PBE gives MnP-type PdSn a theoretical band gap of 0.0 eV. As measured, it has a band gap of 0 eV (B31, a metal, no gap).

PET-MAD-S 1.6 (machine-learned potential) predicts that Ga substituting for Ge (next to 1 C) in Ge$_3$Si$_2$C (space group Cm) (1/18 substitution) has a substitution energy of -0.3 eV.